RuIr (space group #221) was studied in AM05, where its theoretical VBM–CBM gap equals 0.00 eV. WTa3O8 (space group Cm) (at 6 GPa) was studied in DFT-PBEsol, where its theoretical VBM–CBM gap equals 0.00 eV. Within DFT-PBEsol, MnCoPd (space group P3m1) is found to have a theoretical VBM–CBM gap of 0.00 eV. Within DFT-r2SCAN, pentlandite Co9S8 (-1% uniaxial strain parallel to [001]) is found to have a theoretical VBM–CBM gap of 0.00 eV. Measurements on unstrained Co9S8 (Fm-3m) find a band gap of 0 eV (metallic, no gap). Sn3Se2Te (space group I4/mmm) (+1% biaxial strain in the (100) plane) was studied in DFT-PBEsol, where its theoretical VBM–CBM gap equals 0.00 eV. Within WC, MgO (space group #225) is found to have a theoretical VBM–CBM gap of 4.59 eV. As measured, it has a band gap of 7.8 eV (magnesia). Within DFT-r2SCAN, Au3Cu3Sn2 (space group #187) is found to have a theoretical VBM–CBM gap of 0.00 eV. Within DFT (LDA), Si2GeN4 (space group P1) (-0.5% uniaxial strain along [010]) is found to have a theoretical VBM–CBM gap of 3.84 eV. Within GLLB-SC, Ge2SiN4 (space group I-42d) is found to have a theoretical VBM–CBM gap of 4.25 eV. Within rev-vdW-DF2, CuGeAl2S5 (space group #156) is found to have a theoretical VBM–CBM gap of 0.00 eV. Nb (space group #229) (under an applied pressure of 9 GPa) was studied in PW91, where its theoretical VBM–CBM gap equals 0.00 eV. As measured, Nb (Im-3m) at ambient pressure has a band gap of 0 eV (a metal, no gap). Within HSE06@PBE, cubic perovskite PbZrO3 is found to have a theoretical VBM–CBM gap of 3.50 eV. Within DFT (LDA), Ga2Al2SiO8 (space group #8) (+1.5% (001) biaxial strain, out-of-plane dimension fixed) is found to have a theoretical VBM–CBM gap of 3.06 eV. Ni2CuAl (space group P3m1) (on the lattice of Ni2CuSn) was studied in DFT-PBE, where its theoretical VBM–CBM gap equals 0.00 eV. Within B3LYP, CsBrF (space group #139) is found to have a theoretical VBM–CBM gap of 4.26 eV. ZrReSe4 (space group P-6m2) was studied in r²SCAN+rVV10, where its theoretical VBM–CBM gap equals 0.00 eV.